r²SCAN predicts that an O atom (bonded to 2 Ga and 2 Zn at 1.84 to 2.24 Å) in amorphous In-Ga-Zn-O (In:Ga:Zn = 1:1:2) (quenched, defect-free, sample ID 4) (remark: such values missed their lab check; a learned potential made the glass) has a ¹⁷O QCC (C_Q) of -3.11 MHz and an electric field gradient asymmetry parameter of 0.86. one-shot HSE06 on r²SCAN+rVV10 orbitals and geometries gives an unsupported 6-cation-layer (001) slab cleaved from ferroelectric o-HfO₂ (Pca21) (polar axis c, with 1 × (O²⁻ added on the positive face and O²⁻ taken off on the negative face) per 26 Å² cell, faces named by its polarization as cut) (remark: not checked against measurements) a total energy of the corresponding bulk phase relative to the bulk m-phase (P21/c) of 71.9 meV per cation. r²SCAN+rVV10 predicts that the reaction O-BCl2* + H → O-BCl* + HCl (ligand's removal by a hydrogen atom; following O-H* + BCl3 → O-BCl2* + HCl; the grafted B is bonded to one O of the surface) on hydroxylated (101) surface of α-cristobalite SiO₂, 4.9 OH nm⁻², all single silanols (1.63 nm² surface cell) has a d(H–Cl) at the TS (bond formed) of 1.42 Å, a TS bond length of the B–Cl bond that is cleaved of 2.09 Å and a lower limit of the transition-state imaginary frequency of 316 cm-1. scalar-relativistic r²SCAN gives an isolated neutral As–Ta atom pair (best candidate found for the electronic ground state) a highest occupied molecular orbital energy at a separation of 0.8 Å of -4.26 eV, a highest occupied molecular orbital energy at a separation of 0.9 Å of -3.53 eV, a highest occupied molecular orbital energy at a separation of 1 Å of -4.39 eV, a highest occupied molecular orbital energy at a separation of 1.1 Å of -3.63 eV, a highest occupied molecular orbital energy at a separation of 1.2 Å of -4.02 eV and a highest occupied molecular orbital energy at a separation of 1.3 Å of -3.72 eV. HSE predicts that In-doped wurtzite AlN with In on 25% of cation sites, filling adjacent (0001) planes one after another (Al₃₆In₁₂N₄₈ periodic cell, no epitaxial constraint, relaxed lattice) has a longitudinal sound velocity v_33^D of 9.28 km/s. transition-state theory on optB88-vdW//r²SCAN+rVV10 gives the reaction [C4H9S]* + Hf(NMe2)4 → NMe2* + [C4H9S]Hf(NMe2)3 (Hf(NMe2)4 = tetrakis(dimethylamido)hafnium) at a full inhibitor layer of butanethiol (bound by BuSH + OH* → C4H9S* + H2O; 5.2 per nm²) on amorphous InGaZnO₄ with 6.9 OH per 100 Å² of surface (cell footprint 1.16 nm², gas pressure set to 10 Pa) (remark: not checked against measurements; a higher saddle may lie on the way; from a constrained structure, not a true saddle; one patch of a glass that a learned potential made; the slab has a lower form; with estimated vibrations) an Arrhenius activation energy of the reaction from the adsorbed state at 250 °C of 2.31 eV, a log10 of the surface reaction rate constant relative to the adsorbed state, k in s⁻¹, T = 250 °C of -12.7, a lg(k_rev/s⁻¹), T = 250 °C of 0.0 and a log10 of the reactive sticking probability at 250 °C of -23.0. r²SCAN gives a random zinc-blende Zn0.833Mg0.167Se alloy a mean QTAIM (Bader) charge of Zn of 0.84 e, a mean QTAIM (Bader) charge of Mg of 1.65 e and a mean QTAIM (Bader) charge of Se of -0.97 e. r²SCAN+rVV10 predicts that an unsupported 12-cation-layer (001) slab cleaved from ferroelectric o-ZrO₂ (Pca21) (polar axis [001], coverage of 2 H₂O per 27 Å² on each face, with 1 H⁺ per 27 Å² shifted from the positive face to the negative face) (remark: not checked against measurements) has a mean cation–O bond length for 2-coordinate O on the positively polarized surface of 2.03 Å, a mean QTAIM charge of O with 2 nearest-neighbour cations at the polarisation's positive face of -1.30 e, a mean length of the bonds from OH to its 2 coordinating metal ions at the positive polar termination of 2.18 Å and an average net Bader charge of 2-fold cation-coordinated OH at the positive polar surface of -0.69 e. ωB97M-V//ωB97X-D3(BJ) predicts that the gas-phase ion-pair formation e⁻ + GaMe2(Me-amd) → GaMe2⁺ + Me-amd⁻ + e⁻ (Me-amd: N,N'-dimethylacetamidinato) (remark: not checked against measurements) has a thermochemical threshold E_th(0 K) of 8.35 eV. r²SCAN-D4//ωB97X-D3(BJ) predicts that the gas-phase dissociative electron attachment e⁻ + ScEtCl2 → ScEtCl⁻ + Cl (remark: not checked against measurements) has a thermochemical threshold E_th(0 K) of 4.51 eV. RPBE on rescaled r²SCAN geometries gives a freestanding 0.47-nm-diameter nanowire oriented along the [010] direction of rhodium monosilicide (No. 62) (wire stoichiometry Rh₂Si₂, 4 atoms in the 1D unit cell, temperature 300 K, axial current flow) (remark: not checked against measurements; very sensitive to the Fermi level) a Sharvin conductance of 1.66 G₀, a ballistic conductance per unit cross-sectional area of 0.711 ×10¹⁵ S/m², a (G_bal/A)/(G_bal/A)_bulk of 1.95 and a σ/σ_bulk (same constant τ) of 1.54. scalar-relativistic Hartree-Fock predicts that an isolated neutral Cu–Lu atom pair (lowest-energy state found, with respect to the isolated atoms) (remark: not checked against measurements) has a V(r = 1.4 Å) of 22.45 eV, a V(r = 1.5 Å) of 14.85 eV, a V(r = 1.6 Å) of 10.08 eV, a V(r = 1.8 Å) of 4.964 eV, a V(r = 2 Å) of 2.467 eV and a V(r = 2.2 Å) of 1.047 eV.